Relaxed structures from a DFT study of SiH3Cl adsorbed on Si-terminated C54-TiSi2(111) precovered with 15.4 F per nm²

They can include metastable forms and reference structures, such as a clean host or a free molecule. Learned potentials proposed many of the starting structures, and made any amorphous part.

A slab (ClF21H3Si49Ti24), relaxed in rev-vdW-DF2 with the first 30 atoms held:
98
Lattice="11.8869 0 0 -3.2621 11.4608 0 0 0 25" pbc="T T F"
Si 0.07 2.651 6
Si 6.014 2.651 6
Si 2.945 6.471 6
Si 8.889 6.471 6
Si -0.123 10.292 6
Si 5.82 10.292 6
Si 3.042 1.896 6.934
Si 8.986 1.896 6.934
Si -0.026 5.716 6.934
Si 5.917 5.716 6.934
Si 2.849 9.536 6.934
Si 8.792 9.536 6.934
Ti 5.072 0.384 7.256
Ti 11.016 0.384 7.256
Ti 2.004 4.204 7.256
Ti 7.947 4.204 7.256
Ti -1.065 8.024 7.256
Ti 4.879 8.024 7.256
Ti -0.968 3.448 8.19
Ti 4.975 3.448 8.19
Ti 1.907 7.269 8.19
Ti 7.85 7.269 8.19
Ti -1.162 11.089 8.19
Ti 4.782 11.089 8.19
Si 1.062 1.936 8.512
Si 7.005 1.936 8.512
Si 3.937 5.757 8.512
Si 9.88 5.757 8.512
Si 0.868 9.577 8.512
Si 6.812 9.577 8.512
Si 3.989 1.17 9.42
Si 9.963 1.206 9.422
Si 0.942 5.019 9.421
Si 6.838 4.956 9.414
Si -2.061 8.86 9.417
Si 3.766 8.88 9.391
Si 2.875 3.443 9.65
Si 5.645 7.337 9.557
Si 8.831 3.485 9.739
Si -0.126 7.265 9.669
Si 2.712 11.129 9.708
Si 8.642 11.092 9.687
Si 8.982 6.608 10.65
Si 5.929 2.577 10.657
Si 2.891 6.468 10.675
Si 5.761 10.322 10.716
Si -0.049 2.653 10.784
Si -0.178 10.292 10.762
Ti 7.834 8.893 10.918
Ti 1.945 1.103 10.96
Ti 7.977 1.183 11.012
Ti -1.08 4.976 10.99
Ti 1.873 8.789 11.039
Ti 4.892 4.886 11.066
Si 6.847 6.656 11.508
Ti 10.855 0.324 11.943
Si 3.804 2.607 11.864
Ti 1.879 4.202 11.89
Ti 4.741 7.925 11.927
Ti -1.08 8.01 11.902
Ti 4.926 0.304 11.966
Ti 7.624 4.227 11.982
Si 0.843 6.439 12.022
Si 9.82 2.757 12.173
Si -2.153 10.333 12.233
Si 3.888 10.397 12.172
F 5.802 4.654 12.843
Si 1.406 1.613 13.37
Si 7.311 1.556 13.404
Si 10.089 5.597 13.373
F 3.996 6.798 13.565
F 2.043 8.712 13.597
F 1.108 3.259 13.69
F 8.475 5.306 13.735
F -1.961 7.265 13.675
Si 0.432 9.124 13.721
F 0.78 10.796 13.657
F -0.117 1.08 13.824
F 5.7 1.248 13.802
F 9.986 2.811 13.817
F 5.817 8.484 13.796
F 6.694 10.811 13.839
F 7.319 3.12 13.926
Si 2.912 5.515 13.919
F -2.036 10.272 13.897
Si 5.263 10.03 14.068
F 7.992 0.871 14.717
F 2.283 1.299 14.666
F -1.042 5.204 14.72
F 3.834 4.602 14.866
F 1.971 6.263 14.988
H 6.34 5.946 15.326
F 0.147 8.933 15.275
F 4.927 9.93 15.609
Cl 8.034 8.144 16.172
Si 6.665 6.639 16.598
H 5.448 7.27 17.171
H 7.296 5.704 17.564

A slab (ClF21H3Si49Ti24), relaxed in rev-vdW-DF2 with the first 30 atoms held:
98
Lattice="11.8869 0 0 -3.2621 11.4608 0 0 0 25" pbc="T T F"
Si 0.07 2.651 6
Si 6.014 2.651 6
Si 2.945 6.471 6
Si 8.889 6.471 6
Si -0.123 10.292 6
Si 5.82 10.292 6
Si 3.042 1.896 6.934
Si 8.986 1.896 6.934
Si -0.026 5.716 6.934
Si 5.917 5.716 6.934
Si 2.849 9.536 6.934
Si 8.792 9.536 6.934
Ti 5.072 0.384 7.256
Ti 11.016 0.384 7.256
Ti 2.004 4.204 7.256
Ti 7.947 4.204 7.256
Ti -1.065 8.024 7.256
Ti 4.879 8.024 7.256
Ti -0.968 3.448 8.19
Ti 4.975 3.448 8.19
Ti 1.907 7.269 8.19
Ti 7.85 7.269 8.19
Ti -1.162 11.089 8.19
Ti 4.782 11.089 8.19
Si 1.062 1.936 8.512
Si 7.005 1.936 8.512
Si 3.937 5.757 8.512
Si 9.88 5.757 8.512
Si 0.868 9.577 8.512
Si 6.812 9.577 8.512
Si 3.999 1.174 9.403
Si 9.917 1.223 9.395
Si 0.949 5.034 9.412
Si 6.873 5.023 9.412
Si -2.155 8.818 9.404
Si 3.835 8.86 9.405
Si 2.877 3.441 9.648
Si 8.818 3.494 9.627
Si -0.187 7.288 9.713
Si 5.749 7.277 9.671
Si 2.71 11.108 9.705
Si 8.586 11.135 9.661
Si 2.923 6.496 10.647
Si 0.057 2.667 10.703
Si 5.947 2.684 10.672
Si -0.153 10.268 10.731
Si 8.837 6.494 10.79
Si 5.777 10.363 10.771
Ti 7.729 8.774 10.896
Ti 2.008 1.082 10.951
Ti 7.916 1.204 10.972
Ti -1.06 4.954 10.954
Ti 4.898 4.965 10.959
Ti 1.873 8.795 11.009
Si 3.873 2.71 11.854
Si 9.882 2.721 11.873
Ti 7.784 4.147 11.898
Ti 1.9 4.187 11.904
Si -2.246 10.289 11.886
Ti 4.877 0.316 11.973
Si 0.918 6.47 11.951
Ti -1.169 7.956 12.046
Ti 4.707 7.958 11.951
Ti 10.929 0.376 12.057
Si 6.824 6.548 12.136
Si 3.842 10.445 12.18
Si 7.123 1.772 13.316
Si 1.652 1.453 13.422
F 10.352 2.074 13.379
Si 10.315 5.282 13.389
F -1.897 9.552 13.396
Si 1.434 9.097 13.478
F 6.732 3.393 13.61
F 3.942 6.849 13.571
F 1.212 3.067 13.706
F 7.156 6.641 13.741
F 0.904 10.684 13.725
F 5.61 1.236 13.818
F 8.82 4.665 13.83
F -1.924 6.894 13.759
F 6.614 10.926 13.848
Si 3.029 5.442 13.908
F 0.319 0.661 14.034
F 5.617 8.635 13.96
F 0.145 8.323 14.137
Si 5.153 10.196 14.111
F 2.676 1.269 14.641
F 7.948 1.451 14.661
F 4.162 4.589 14.67
F -0.712 4.88 14.673
F 2.5 8.988 14.685
F 2.113 6.009 15.094
F 4.864 10.383 15.648
H 6.782 4.605 16.14
H 8.233 6.553 16.442
Cl 5.401 7.055 16.887
Si 7.057 5.809 16.965
H 7.272 5.432 18.386

A slab (ClF21H3Si49Ti24), relaxed in rev-vdW-DF2 with the first 30 atoms held:
98
Lattice="11.8869 0 0 -3.2621 11.4608 0 0 0 25" pbc="T T F"
Si 0.07 2.651 6
Si 6.014 2.651 6
Si 2.945 6.471 6
Si 8.889 6.471 6
Si -0.123 10.292 6
Si 5.82 10.292 6
Si 3.042 1.896 6.934
Si 8.986 1.896 6.934
Si -0.026 5.716 6.934
Si 5.917 5.716 6.934
Si 2.849 9.536 6.934
Si 8.792 9.536 6.934
Ti 5.072 0.384 7.256
Ti 11.016 0.384 7.256
Ti 2.004 4.204 7.256
Ti 7.947 4.204 7.256
Ti -1.065 8.024 7.256
Ti 4.879 8.024 7.256
Ti -0.968 3.448 8.19
Ti 4.975 3.448 8.19
Ti 1.907 7.269 8.19
Ti 7.85 7.269 8.19
Ti -1.162 11.089 8.19
Ti 4.782 11.089 8.19
Si 1.062 1.936 8.512
Si 7.005 1.936 8.512
Si 3.937 5.757 8.512
Si 9.88 5.757 8.512
Si 0.868 9.577 8.512
Si 6.812 9.577 8.512
Si 3.999 1.174 9.403
Si 9.917 1.223 9.395
Si 0.949 5.034 9.412
Si 6.873 5.023 9.412
Si -2.155 8.818 9.405
Si 3.835 8.86 9.405
Si 2.876 3.441 9.647
Si 8.818 3.494 9.627
Si -0.187 7.288 9.713
Si 5.75 7.277 9.671
Si 2.71 11.108 9.706
Si 8.585 11.135 9.661
Si 2.923 6.496 10.647
Si 0.056 2.667 10.703
Si 5.947 2.684 10.672
Si -0.153 10.268 10.731
Si 8.837 6.494 10.791
Si 5.776 10.364 10.771
Ti 7.729 8.774 10.896
Ti 2.008 1.082 10.951
Ti 7.916 1.204 10.972
Ti -1.06 4.954 10.955
Ti 4.898 4.965 10.959
Ti 1.873 8.795 11.009
Si 3.873 2.71 11.854
Si 9.882 2.721 11.873
Ti 7.784 4.147 11.898
Ti 1.9 4.187 11.904
Si -2.247 10.289 11.886
Ti 4.877 0.316 11.973
Si 0.919 6.471 11.951
Ti -1.169 7.956 12.046
Ti 4.707 7.958 11.951
Ti 10.929 0.376 12.057
Si 6.824 6.548 12.136
Si 3.842 10.445 12.18
Si 7.123 1.773 13.316
Si 1.652 1.453 13.422
F 10.352 2.074 13.379
Si 10.315 5.283 13.389
F -1.897 9.553 13.396
Si 1.434 9.097 13.478
F 6.732 3.393 13.611
F 3.941 6.85 13.571
F 1.212 3.067 13.706
F 7.155 6.641 13.742
F 0.904 10.684 13.726
F 5.609 1.237 13.818
F 8.82 4.666 13.831
F -1.924 6.895 13.76
F 6.614 10.926 13.847
Si 3.031 5.44 13.907
F 0.319 0.661 14.034
F 5.617 8.636 13.961
F 0.144 8.323 14.136
Si 5.152 10.197 14.112
F 2.676 1.27 14.64
F 7.948 1.45 14.66
F 4.168 4.588 14.664
F -0.711 4.881 14.673
F 2.5 8.987 14.685
F 2.117 6.002 15.096
F 4.864 10.385 15.649
H 6.775 4.632 16.146
H 8.199 6.597 16.468
Cl 5.359 7.061 16.895
Si 7.029 5.835 16.979
H 7.239 5.454 18.4

A slab (ClF21H3Si49Ti24), relaxed in rev-vdW-DF2 with the first 30 atoms held:
98
Lattice="11.8869 0 0 -3.2621 11.4608 0 0 0 25" pbc="T T F"
Si 0.07 2.651 6
Si 6.014 2.651 6
Si 2.945 6.471 6
Si 8.889 6.471 6
Si -0.123 10.292 6
Si 5.82 10.292 6
Si 3.042 1.896 6.934
Si 8.986 1.896 6.934
Si -0.026 5.716 6.934
Si 5.917 5.716 6.934
Si 2.849 9.536 6.934
Si 8.792 9.536 6.934
Ti 5.072 0.384 7.256
Ti 11.016 0.384 7.256
Ti 2.004 4.204 7.256
Ti 7.947 4.204 7.256
Ti -1.065 8.024 7.256
Ti 4.879 8.024 7.256
Ti -0.968 3.448 8.19
Ti 4.975 3.448 8.19
Ti 1.907 7.269 8.19
Ti 7.85 7.269 8.19
Ti -1.162 11.089 8.19
Ti 4.782 11.089 8.19
Si 1.062 1.936 8.512
Si 7.005 1.936 8.512
Si 3.937 5.757 8.512
Si 9.88 5.757 8.512
Si 0.868 9.577 8.512
Si 6.812 9.577 8.512
Si 3.989 1.17 9.42
Si 9.963 1.206 9.422
Si 0.941 5.019 9.421
Si 6.838 4.951 9.413
Si -2.06 8.86 9.417
Si 3.763 8.881 9.39
Si 5.642 7.341 9.552
Si 2.875 3.442 9.65
Si 8.833 3.485 9.74
Si -0.125 7.265 9.67
Si 2.713 11.13 9.709
Si 8.642 11.092 9.687
Si 8.987 6.611 10.648
Si 5.93 2.576 10.66
Si 2.891 6.467 10.675
Si 5.762 10.321 10.716
Si -0.049 2.653 10.785
Si -0.178 10.292 10.762
Ti 7.835 8.893 10.917
Ti 1.945 1.103 10.96
Ti 7.977 1.18 11.012
Ti -1.08 4.977 10.993
Ti 1.873 8.788 11.039
Ti 4.891 4.884 11.066
Si 6.847 6.651 11.489
Ti 10.855 0.324 11.943
Si 3.805 2.605 11.865
Ti 1.88 4.202 11.891
Ti 4.743 7.923 11.924
Ti -1.079 8.011 11.903
Ti 4.927 0.303 11.967
Ti 7.624 4.226 11.98
Si 0.844 6.44 12.025
Si 9.819 2.756 12.174
Si -2.153 10.333 12.233
Si 3.89 10.392 12.173
F 5.805 4.666 12.844
Si 1.405 1.613 13.37
Si 7.313 1.552 13.404
Si 10.079 5.603 13.375
F 4.003 6.796 13.563
F 2.045 8.711 13.604
F 1.11 3.259 13.691
F 8.463 5.312 13.727
F -1.968 7.272 13.677
Si 0.434 9.123 13.723
F 0.78 10.794 13.658
F -0.117 1.082 13.823
F 5.701 1.245 13.803
F 9.985 2.812 13.818
F 5.833 8.478 13.787
F 6.699 10.806 13.837
F 7.317 3.119 13.92
Si 2.918 5.513 13.918
F -2.043 10.268 13.898
Si 5.271 10.02 14.064
F 7.994 0.872 14.718
F 2.282 1.297 14.666
F -1.055 5.206 14.722
F 3.842 4.6 14.862
F 1.979 6.259 14.989
F 0.144 8.933 15.276
F 4.941 9.924 15.606
H 6.642 5.236 15.839
Cl 7.914 7.821 16.207
H 5.123 7.057 16.441
Si 6.447 6.432 16.698
H 6.599 6.092 18.136

A slab (ClF21H3Si49Ti24), relaxed in rev-vdW-DF2 with the first 30 atoms held:
98
Lattice="11.8869 0 0 -3.2621 11.4608 0 0 0 25" pbc="T T F"
Si 0.07 2.651 6
Si 6.014 2.651 6
Si 2.945 6.471 6
Si 8.889 6.471 6
Si -0.123 10.292 6
Si 5.82 10.292 6
Si 3.042 1.896 6.934
Si 8.986 1.896 6.934
Si -0.026 5.716 6.934
Si 5.917 5.716 6.934
Si 2.849 9.536 6.934
Si 8.792 9.536 6.934
Ti 5.072 0.384 7.256
Ti 11.016 0.384 7.256
Ti 2.004 4.204 7.256
Ti 7.947 4.204 7.256
Ti -1.065 8.024 7.256
Ti 4.879 8.024 7.256
Ti -0.968 3.448 8.19
Ti 4.975 3.448 8.19
Ti 1.907 7.269 8.19
Ti 7.85 7.269 8.19
Ti -1.162 11.089 8.19
Ti 4.782 11.089 8.19
Si 1.062 1.936 8.512
Si 7.005 1.936 8.512
Si 3.937 5.757 8.512
Si 9.88 5.757 8.512
Si 0.868 9.577 8.512
Si 6.812 9.577 8.512
Si 4.011 1.181 9.417
Si 9.958 1.189 9.425
Si 0.918 4.999 9.402
Si 6.885 4.995 9.417
Si -2.124 8.851 9.41
Si 3.835 8.855 9.424
Si -0.202 7.275 9.628
Si 5.759 7.28 9.618
Si 8.839 3.438 9.715
Si 2.873 3.458 9.7
Si 2.706 11.102 9.693
Si 8.641 11.085 9.656
Si -0.017 2.65 10.717
Si 2.914 6.507 10.681
Si 8.866 6.514 10.698
Si -0.204 10.311 10.711
Si 5.919 2.651 10.777
Si 5.745 10.297 10.755
Ti 2.02 1.175 10.94
Ti 1.832 8.809 10.934
Ti 7.958 1.168 11.004
Ti -1.091 4.946 10.973
Ti 4.849 4.953 10.968
Ti 7.82 8.807 11.02
Si 0.831 6.52 11.793
Si 6.737 6.5 11.795
Ti 4.887 0.322 11.937
Ti 10.919 0.333 11.903
Ti -1.155 8.002 11.911
Ti 4.783 8.001 11.881
Ti 1.757 4.146 11.962
Ti 7.762 4.18 11.96
Si 3.914 2.749 12.151
Si 9.902 2.662 12.18
Si 3.76 10.345 12.188
Si -2.126 10.409 12.156
Si 7.342 1.576 13.427
Si 4.172 5.514 13.369
Si 10.161 5.473 13.39
F 7.88 8.66 13.539
F 0.847 3.197 13.633
F -1.937 7.153 13.641
F 3.932 7.18 13.649
F 6.732 10.82 13.637
F 7.02 3.224 13.706
Si 6.302 9.167 13.691
F 5.787 1.082 13.788
F 3.988 2.819 13.799
F 9.897 2.964 13.835
F 2.595 5.106 13.798
F 8.559 5.176 13.798
F -0.039 8.703 13.845
F 0.67 11.043 13.777
Si 0.351 1.565 13.855
F 3.864 10.275 13.857
Si -0.72 10.194 14.022
F 1.891 1.079 14.22
F -0.916 5.202 14.741
F 5.008 5.199 14.692
F 8.085 1.207 14.784
F -0.263 1.587 15.328
F 6.042 8.971 15.251
F -1.08 10.246 15.559
Cl 2.279 8.663 16.155
H 1.562 5.86 16.348
H -0.289 7.423 16.698
Si 1.141 7.136 16.983
H 1.394 7.111 18.446

A slab (F21Si48Ti24), relaxed in rev-vdW-DF2 with the first 30 atoms held:
93
Lattice="11.8869 0 0 -3.2621 11.4608 0 0 0 25" pbc="T T F"
Si 0.07 2.651 6
Si 6.014 2.651 6
Si 2.945 6.471 6
Si 8.889 6.471 6
Si -0.123 10.292 6
Si 5.82 10.292 6
Si 3.042 1.896 6.934
Si 8.986 1.896 6.934
Si -0.026 5.716 6.934
Si 5.917 5.716 6.934
Si 2.849 9.536 6.934
Si 8.792 9.536 6.934
Ti 5.072 0.384 7.256
Ti 11.016 0.384 7.256
Ti 2.004 4.204 7.256
Ti 7.947 4.204 7.256
Ti -1.065 8.024 7.256
Ti 4.879 8.024 7.256
Ti -0.968 3.448 8.19
Ti 4.975 3.448 8.19
Ti 1.907 7.269 8.19
Ti 7.85 7.269 8.19
Ti -1.162 11.089 8.19
Ti 4.782 11.089 8.19
Si 1.062 1.936 8.512
Si 7.005 1.936 8.512
Si 3.937 5.757 8.512
Si 9.88 5.757 8.512
Si 0.868 9.577 8.512
Si 6.812 9.577 8.512
Si 4 1.173 9.403
Si 9.917 1.223 9.394
Si 0.949 5.033 9.412
Si 6.873 5.024 9.413
Si -2.155 8.818 9.404
Si 3.835 8.859 9.405
Si 2.877 3.44 9.648
Si 8.817 3.495 9.627
Si -0.188 7.288 9.712
Si 5.75 7.277 9.672
Si 2.711 11.107 9.705
Si 8.585 11.135 9.661
Si 2.924 6.497 10.646
Si 0.057 2.667 10.703
Si 5.947 2.685 10.673
Si -0.152 10.268 10.729
Si 8.835 6.494 10.792
Si 5.776 10.362 10.773
Ti 2.008 1.082 10.95
Ti 7.729 8.775 10.896
Ti 7.915 1.203 10.972
Ti -1.061 4.953 10.953
Ti 4.898 4.966 10.959
Ti 1.873 8.795 11.007
Si 3.873 2.71 11.855
Si 9.882 2.72 11.872
Ti 7.784 4.147 11.901
Ti 1.901 4.187 11.904
Si 0.917 6.47 11.946
Si -2.245 10.289 11.883
Ti 4.878 0.316 11.971
Ti -1.168 7.957 12.046
Ti 4.706 7.958 11.951
Ti 10.929 0.376 12.057
Si 6.825 6.552 12.144
Si 3.842 10.443 12.181
Si 7.123 1.771 13.314
Si 1.651 1.452 13.42
F 10.351 2.072 13.378
Si 10.314 5.282 13.388
F -1.899 9.553 13.394
Si 1.432 9.099 13.474
F 6.737 3.39 13.616
F 3.931 6.856 13.569
F 1.21 3.065 13.704
F 7.155 6.641 13.747
F 0.901 10.685 13.722
F 5.609 1.236 13.816
F 8.821 4.666 13.828
F -1.922 6.894 13.758
F 6.614 10.917 13.849
Si 3.022 5.444 13.906
F 0.318 0.659 14.03
F 5.603 8.63 13.988
F 0.142 8.324 14.131
Si 5.149 10.196 14.115
F 2.674 1.268 14.639
F 7.95 1.437 14.655
F 4.162 4.617 14.686
F -0.705 4.879 14.664
F 2.495 8.993 14.685
F 2.102 6.017 15.087
F 4.863 10.386 15.655
